Computed values

According to r²SCAN+SOC, a neutral Nb vacancy (next to 1 Al and 13 Nb) in Nb8Al [Fmmm] (36-atom cell) has a density of states within about 0.4 eV of the Fermi level of 1.032 states/eV per atom.

According to r²SCAN-L, a C atom occupying a B lattice site in tetragonal Cr$_2$B (1 in every 8 substituted) has a density of states within about 0.4 eV of the Fermi level of 0.833 states/eV per atom.

According to AM05, a Cu atom occupying a Co lattice site in AlCo$_2$Si$_2$ [P-3m1] (1 in every 12 substituted) has a density of states within about 0.4 eV of the Fermi level of 0.275 states/eV per atom.

At the PBEsol+SOC level, In$_3$ZnPt$_4$Mg$_4$ [P-43m] shows a density of states within about 0.4 eV of the Fermi level of 0.415 states/eV per atom.

At the r²SCAN+rVV10 level, a neutral As-on-Co antisite in Sc5Co2As [Fmmm] (32-atom cell) shows a density of states within about 0.4 eV of the Fermi level of 0.852 states/eV per atom.

According to BEEF-vdW, Ca$_6$O$_5$F [C2/m] has a density of states within about 0.4 eV of the Fermi level of 0.202 states/eV per atom.

According to HSE12s, Ga$_2$NbV$_2$ [P4/mbm] has a density of states within about 0.4 eV of the Fermi level of 0.428 states/eV per atom.

According to r²SCAN, a Zn atom occupying a Ge lattice site in IrV$_6$Ge [Pm-3] (1 in every 4 substituted) has a density of states within about 0.4 eV of the Fermi level of 0.916 states/eV per atom.

At the GGA-PBEsol level, Pd$_5$La$_3$Si [C2/m] shows a density of states within about 0.4 eV of the Fermi level of 0.530 states/eV per atom.

At the r²SCAN+rVV10 level, Al$_6$AgNiRu$_2$ [Amm2] shows a density of states within about 0.4 eV of the Fermi level of 0.179 states/eV per atom.

At the r²SCAN level, GaAg$_2$BaGe [P4/nmm] shows a density of states within about 0.4 eV of the Fermi level of 0.517 states/eV per atom.

According to vdW-DF2, a Ga atom occupying an Au lattice site in AuCo$_4$Sc [F-43m] (1 in every 4 substituted) has a density of states within about 0.4 eV of the Fermi level of 1.304 states/eV per atom, a spin polarisation near the Fermi level of -67.39 % and a largest spin moment on one atom of 1.428 μB.

At the r²SCAN+SOC level, L12 Ir$_3$V shows a density of states within about 0.4 eV of the Fermi level of 0.613 states/eV per atom.

At the r²SCAN level, a neutral Si vacancy (next to 2 Ge, 1 Si and 1 Sn) in Sn$_3$Ge$_4$Si$_5$ [P1] (supercell size: 24 atoms) shows a density of states within about 0.4 eV of the Fermi level of 0.182 states/eV per atom.

According to HSE, a neutral La-on-Au antisite (site 1 of 3) in GaAu$_4$La$_2$Si$_3$ [P-4m2] (supercell size: 30 atoms) has a density of states within about 0.4 eV of the Fermi level of 0.293 states/eV per atom.

According to r²SCAN, a P atom occupying a Se lattice site (site 1 of 2) in Y$_8$C$_3$NSe$_4$ [R-3m] (1 in every 8 substituted) has a density of states within about 0.4 eV of the Fermi level of 0.105 states/eV per atom.

According to DFT-LDA, Bi$_3$Ba$_7$O$_2$ [I4/mmm] has a density of states within about 0.4 eV of the Fermi level of 0.498 states/eV per atom.

At the r²SCAN level, ZrCo$_2$Si$_2$ [I4/mmm] shows a density of states within about 0.4 eV of the Fermi level of 0.491 states/eV per atom.

According to rev-vdW-DF2, a neutral Ti vacancy (site 3 of 6) in Ti6PtNiSi8 [Pm] (32-atom cell) has a density of states within about 0.4 eV of the Fermi level of 0.609 states/eV per atom.

At the HSE level, a Pd atom occupying a Ru lattice site in Ru$_2$B$_3$ [P6$_3$/mmc] (6.25% Pd-doped) (remark: doubtful: the cell isn't fully relaxed) shows a density of states within about 0.4 eV of the Fermi level of 0.147 states/eV per atom.

According to GGA-PBEsol, C15 Cr$_2$Ta has a density of states within about 0.4 eV of the Fermi level of 1.053 states/eV per atom.

At the r²SCAN+SOC level, a Pd atom occupying an Au lattice site in Al$_2$AuZr$_2$ [C2/m] (25% Pd-doped) shows a density of states within about 0.4 eV of the Fermi level of 0.600 states/eV per atom.

According to r²SCAN+rVV10, a neutral S-on-Se antisite in Sc$_5$Se$_4$S [I4/m] (supercell size: 30 atoms) (remark: doubtful: the average over energy may be far from the value at the Fermi level itself, and can even change the other way) has a density of states within about 0.4 eV of the Fermi level of 0.490 states/eV per atom.

At the HLE17 level, CuTaGe [Pnma] shows a density of states within about 0.4 eV of the Fermi level of 0.275 states/eV per atom.